BKS (force field) predicts that fluorite-type silicon dioxide has an energy relative to the P41212 phase of 749.7 meV per atom.